Simulation summary

a-InGaO (In:Ga = 2:1), O atom (neighbours In at 2.09 Å (which has 6 O), In at 2.19 Å (6 O), In at 2.20 Å (6 O), In at 2.30 Å (5 O); 2.88 Å from the defect) at an O vacancy (charge +2; the missing O was bonded to 4 In; nearest metals In at 1.8 Å, In at 2.3 Å, In at 2.5 Å, In at 2.8 Å and Ga at 3.5 Å); r²SCAN with half a core hole (remark: such values missed their lab check; a learned potential made the glass; includes a lasting rearrangement of the glass); shift of the onset of the O K-edge absorption (relative to the same atom without the defect): -0.05 eV; shift of the centroid of the O K-edge absorption (relative to the same atom without the defect): -0.15 eV
C on O's site near the interface of amorphous SiO2 on β-Ga2O3(-201), at a depth of 3.2 Å inside the β-Ga2O3, measured from interface 1; HISS (remark: one site in one model; a metastable level in HSE06; includes a wider rearrangement of the stack; an unsure charge correction; the same calculation in HSE06 missed its lab check); transition level above valence band of β-Ga2O3 (+5/+4): 0.94 eV; transition level above valence band of β-Ga2O3 (+4/+3): 5.27 eV
elementary step CH2C* → CHC* + H* at the Al/Ru-terminated (110) surface of RuAl; rev-vdW-DF2 (remark: not checked against measurements); reaction energy (each species adsorbed separately): -0.10 eV
ordered AlSb0.125As0.875 (No. 216), Ba substitutional on Al, ordered-alloy host, Wyckoff position 16e, coordinated by 4 As atoms (mean bond length 2.48 Å); r²SCAN with HSE06 band edges (remark: such peaks were too low in GaN; this method missed its lab check on levels); emission peak if radiative (electron capture at charge 0): 0.60 eV
GeS2 (amorphous), one H2O molecule, at the limiting aperture of a single model cell, centered 2.58 Å from the closest atom of the undeformed glass, with a nearest contact of 2.44 Å from diffusant H to network S; transition-state theory on r²SCAN+rVV10 (remark: not checked against measurements; a learned potential made the glass; what the saddle joins is unconfirmed; the barrier is only a lower bound for its path; one of the path's saddles is unconfirmed, so the barrier may be too low; a lower path may be missing; uncertain by an order of magnitude or more; a real film may be far more permeable); log10 of the permeability in mol/(m s Pa) (that cell's, dilute gas, 200 °C): -16.4; log10 of the permeability in mol/(m s Pa) (that cell's, dilute gas, 400 °C): -15.8
Al-substituted Ruddlesden-Popper Sr5Ti4O13 containing 1 O vacancy (2 Al for Ti, 2 formula units), lowest-energy configuration located, stress-free cell, space-group symmetry C2, ideal RP axes chosen with a ≤ b; GGA-PBEsol (remark: not checked against measurements); lattice constant a: 3.846 Å; lattice constant b: 3.846 Å; lattice constant c: 35.871 Å; volume per formula unit: 265.32 Å³; mean bond angle at the anions that join octahedra: 171.4 degrees
a rearranged form of amorphous HfO2 with F, after adsorbing 6.7 HF per nm², 1.20 nm² cell; r²SCAN+rVV10 (remark: a rebuilt layer, which a real surface needn't reach; one patch of a glass that a learned potential made); shift of the vacuum level from the unmodified surface (against the potential deep in the slab): -0.34 eV
dititanium nitride (No. 136), Pd impurity, rich limits from the elemental reference phases or the onset of spontaneous vacancy formation, neglecting secondary compound phases; RPBE on r²SCAN geometries (remark: the same calculation in r2SCAN missed its lab check); equilibrium activation energy of diffusion by Ti vacancies, from its most stable site (Ti-rich): 5.10 eV; equilibrium activation energy of diffusion by Ti vacancies, from its most stable site (N-rich): 3.33 eV
a-InZnO (In:Zn = 1:2), O atom (bonded to 1 In and 3 Zn; 2.90 Å from the defect) at an O vacancy with one H 4.2 Å away (charge -1; as H on metal; the missing O was bonded to 2 In and 2 Zn; the metals nearest to the vacant site are In at 1.6 Å, Zn at 2.0 Å, Zn at 2.5 Å, In at 3.1 Å and Zn at 3.3 Å); r²SCAN (remark: such values missed their lab check; a learned potential made the glass; it may ionize in a larger cell; metals trap two of the electrons, and in HSE06 such forms are almost never as stable as charge +1); quadrupole coupling C_Q of ¹⁷O: 3.72 MHz; field-gradient asymmetry η: 0.86
wurtzite zinc(II) oxide, Pd substitutional on Zn, ground-state configuration in each charge state; HSEsol (remark: not checked against measurements); lowest principal value of the elastic dipole (positive if it expands the crystal) (charge -1, Fermi level at the valence band top): 3.1 eV; middle principal value of the elastic dipole (positive if it expands the crystal) (charge -1, Fermi level at the valence band top): 4.2 eV; highest principal value of the elastic dipole (positive if it expands the crystal) (charge -1, Fermi level at the valence band top): 7.7 eV
a-InZnO (In:Zn = 2:1), In atom (neighbours O at 2.03, 2.10 and 2.14 Å; H at 1.74 Å; nearest metal Zn at 3.25 Å; 1.74 Å from the defect) at an O vacancy holding one H (charge -1; as H on metal; the missing O was bonded to 3 In; nearest metals In at 1.8 Å, In at 2.1 Å, In at 2.7 Å, In at 3.5 Å and In at 3.6 Å); r²SCAN (remark: not checked against measurements; a learned potential made the glass; it may ionize in a larger cell; metals trap two of the electrons, and in HSE06 such forms are almost never as stable as charge +1; without the cell's charged background, about 0.2 eV higher per unit of positive charge; with the core hole its sign may differ); initial-state In 1s binding-energy shift (relative to its element's mean in the defect-free film): 0.20 eV; initial-state In 1s binding-energy shift (relative to the same atom without the defect): 0.05 eV
bare (111)-oriented copper surface, C atom (bonded to 3 H and C; one of 3 alike) of intact adsorbed tBuNH2, adsorbate coverage of 1.14 per nm²; PBEsol ΔSCF on r²SCAN+rVV10 geometries (remark: its lab check passed, but had no case like this; the hole is probably overscreened in this small cell); core-level C 1s binding energy (from the Fermi level, calibrated to one measured line): 284.82 eV
hydrogenated a-Si containing 10 atomic percent hydrogen (represented by H12Si108), reaction Si-H + HBr → Si-Br + H2 of one molecule with one Si-H bond, at one 1.49 Å bond picked for a low transition state, with the attacked Si bonded to H at 1.49, Si at 2.32, Si at 2.32 and Si at 2.35 Å, and the leaving H to 1 Si, in the product; r²SCAN+rVV10 (remark: a learned potential made the glass); distance from the attacked Si to the molecule's Br: 2.32 Å
single O2 molecule + free-standing monolayer 1H-MoS2 with two V_S, one per face, at minimum separation, at the vdW adsorption minimum; rev-vdW-DF2 on r²SCAN+rVV10 geometries (remark: the molecule can also react with the sheet); net spin moment: 2 μB
Co (P63/mmc), in tension along [2-1-10], other stresses relaxed; RPBE; true tensile stress (at 8.1% tensile strain): 8.75 GPa; true tensile stress (at 8.8% tensile strain): 8.50 GPa; true tensile stress (at 10% tensile strain): 7.79 GPa
low-cristobalite SiO2(101) with 4.9 single silanol groups per square nanometre, reaction O-AlMeCl* + H2O + H2O → O-AlCl(OH)* + CH4 + H2O (co-reactant's ligand exchange; following O-H* + AlMe2Cl → O-AlMeCl* + CH4; the grafted Al is bonded to one O and one OH of the surface), periodic surface cell, 1.63 nm²; RPBE//r²SCAN+rVV10 (remark: r2SCAN+rVV10 missed its lab check on barriers; the path ends above the lowest product, and the step's own rise may be far lower); overall barrier (largest rise from any state to a later one, desorption included): 1.21 eV
zinc-blende GaSb (F-43m), Ti on Ga's site, net spin 1 μB at charge 0 and 2 μB at charge -1; HSE06 + one-dimensional multiphonon theory (remark: other routes probably dominate; such values missed their lab check badly, and real capture can be far faster); direct multiphonon capture cross-section at 300 K (electron capture at charge 0): 2.1e-19 cm²; direct multiphonon capture cross-section at 150 K (electron capture at charge 0): 9.4e-21 cm²; direct multiphonon capture cross-section at 450 K (electron capture at charge 0): 1.1e-18 cm²; direct multiphonon capture coefficient at 300 K (electron capture at charge 0): 1.3e-11 cm³/s; activation energy of the capture cross-section near 300 K (electron capture at charge 0): 0.11 eV
reaction Co(acac)2* → Co(CH3C(O)CHC(CH2)O)(acac)* + H* on Co/Si-terminated CoSi(100) precovered with 1.9 acac per nm², 1.56 nm² cell, acac: acetylacetonate; optB88-vdW//rev-vdW-DF2 (remark: the same calculation in rev-vdW-DF2 missed its lab check on clean surfaces' barriers; any barrier to entering the layer is left out); energy of the transition state relative to the gas-phase reactant: -0.14 eV
a 3-atom Zn cluster on bare β-Si3N4(0001), unreacted with the surface; GGA-PBEsol (remark: the same calculation in r2SCAN+rVV10 missed its lab check; the surface is metastable, as it has a lower form); energy of the heaped or upright form less the flat-lying form: 2.07 eV
Ir(hfac)(CO)2* → Ir(hfac)(CO)* + CO* on Ir(211) with 5.5 H atoms nm⁻² preadsorbed, 1.82 nm² cell, hfac: hexafluoroacetylacetonate; optB88-vdW//rev-vdW-DF2 (remark: the same calculation in rev-vdW-DF2 missed its lab check on clean surfaces' barriers); activation barrier from the adsorbed reactant: 0.03 eV; energy of the transition state relative to the gas-phase reactant: -2.77 eV; energy of the transition state less that on the clean surface, both relative to the gas: 1.34 eV
intermediate in the aqueous oxidation of the Si-Si bond of SiF3-Si(GeH3)3 (a cluster model of SiGe) by peracetic acid, 3 further explicit waters, etchant at 1 mol/L, multistep oxidation; at this point: adduct; ωB97M-V/SMD//B3LYP-D4; Si-Si Wiberg bond order (bond to the leaving group): 0.84; intrinsic atomic orbital charge on the central Si: 1.68 e; intrinsic atomic orbital charge on the leaving Si: -0.14 e; Si-O Wiberg bond order (new bond): 0.49
CH3CHCH2NCH3* → CH3CHCHNCH3* + H* on Al/Cu-terminated θ-CuAl2(101); RPBE//rev-vdW-DF2 (remark: not checked against measurements; the surface itself rearranges); reaction energy (each species adsorbed separately): 0.03 eV
a-InZnO (In:Zn = 1:5), Zn atom (bonded to 4 O; 3.54 Å from the defect) at interstitial H (charge -1; as H on metal; nearest metals Zn at 1.6 Å, Zn at 1.7 Å, Zn at 2.9 Å, Zn at 3.2 Å and Zn at 3.2 Å); HSE06 on r²SCAN geometries (remark: such values missed their lab check; a learned potential made the glass; usually not the lowest form at this charge; includes a lasting rearrangement of the glass; the sign means little, as η is near 1); quadrupole coupling C_Q of ⁶⁷Zn: -12.2 MHz
Ta(CH3)3Cl2* → Ta(CH3)3Cl* + Cl* on I-precovered, Si-terminated TaSi2(10-12) (6.5 I/nm²), cell cross-section 1.53 nm^2; harmonic transition-state theory on optB88-vdW//rev-vdW-DF2 (remark: the same calculation in rev-vdW-DF2 missed its lab check on clean surfaces' barriers; the saddle has no imaginary mode on a rigid slab; the surface itself rearranges; the layer rearranges into a higher form than its reference, and a lower one may exist; the search may have missed a lower arrangement of the layer; the saddle is mainly another motion than the bond's breaking; may be too fast, as any rise to the separated fragments isn't counted); log10 of the reaction probability per collision from the gas (300 °C, if the layer doesn't block it): -17.9
Si(100)-(2×1), with one Cl on each dimer atom, C atom (in CH3; bonded to 3 H, and to Si of the surface) of reacted ZnMe2 (split into CH3ClZn (with Cl from the slab, with no bond to the surface) and CH3 (on Si)), coverage 0.85 per nm²; r²SCAN+rVV10 (remark: other products may be lower); bond length C-H: 1.09 Å; bond length C-Si (to the surface): 1.88 Å; height above the adsorbate-free surface's top heavy atom: -0.1 Å
zinc(II) sulfide (No. 186), hexagonal wurtzite, shear plane (0001), shear direction [1-100], cell otherwise free to deform; HSE06 on r²SCAN geometries (remark: the same calculation in r2SCAN missed its lab check); ideal shear strength (estimated at r2SCAN's peak strain): 6.01 GPa
second transition state in the aqueous oxidation of the Ge-Si bond of Ge(OH)3-SiH3 (a cluster model of SiGe) by H2O2 with HCl, 3 further explicit waters, etchant at 1 mol/L, its parts already together, multistep oxidation; at this point: Si-O forms and 2 H transfers; ωB97M-V/SMD//B3LYP-D4; intrinsic atomic orbital charge on the central Ge: 0.87 e; intrinsic atomic orbital charge on the leaving Si: 1.00 e
Si-Ge bond oxidation by H2O2 + F⁻ (aqueous, SiGe cluster model SiH(OH)2-GeH3), 3 additional explicit water molecules, 1 M preassociated etchant, stepwise oxidation; ωB97M-V/SMD//B3LYP-D4 (remark: this method missed its lab check); electronic energy of the reactant complex relative to the separated reactants: -50.0 kJ/mol; electronic energy of the first transition state relative to the separated reactants (Si-F forms): -25.7 kJ/mol; electronic energy of the first intermediate relative to the separated reactants (adduct): -42.7 kJ/mol; electronic energy of the second transition state relative to the separated reactants (Si-Ge breaks): -30.7 kJ/mol; electronic energy of the second intermediate relative to the separated reactants (with the bond broken and a new group on the center): -59.3 kJ/mol; electronic energy of the third transition state relative to the separated reactants (Ge-O forms, O-O breaks and 2 H transfers): -3.0 kJ/mol
GaN(10-10) from a bare start, with 2.0 N per nm² substituted, each by 3 Br, removal of one surface atom as GaBr3(g), 0.99 nm^2 surface supercell; rev-vdW-DF2//r²SCAN+rVV10 (remark: not checked against measurements; an upper bound); removal energy (at the easiest site found, with any ligands taken from the surface): 4.09 eV
N vacancy near the Si3N4/polar-Al0.25Ga0.75N interfaces, 5.0 Å into the amorphous Si3N4 from interface 1, the metal face, (0001), of Al0.25Ga0.75N against Si3N4, at a site bonded to 3 Si, Fermi level at the VBM of Al0.25Ga0.75N, against N2 molecules; HISS (remark: one site in one model; includes a wider rearrangement of the stack; the carrier is trapped on other atoms nearby; not checked against measurements); formation energy (charge +2): -4.85 eV
a-GaZnO (Ga:Zn = 1:2), O atom (bonded to 1 Ga and 3 Zn; 2.95 Å from the defect) at an O vacancy (charge 0; the missing O was bonded to 1 Ga and 2 Zn; nearest metals Ga at 1.5 Å, Zn at 1.5 Å, Zn at 1.9 Å, Ga at 3.0 Å and Zn at 3.3 Å); HSE06 on r²SCAN geometries (remark: such values missed their lab check; a learned potential made the glass); quadrupole coupling C_Q of ¹⁷O: -1.41 MHz
In on Hf's site near the interface of amorphous HfO2 on amorphous InGa3Zn2O8, 5.7 Å into the amorphous HfO2 from interface 2, at a site bonded to 7 O, Fermi level at the VBM of amorphous InGa3Zn2O8, against tetragonal In and hcp Hf; HISS (remark: one site in one model; includes a wider rearrangement of the stack; a hybrid's energy for a metal is a doubtful reference; not checked against measurements); formation energy (charge -1): 9.36 eV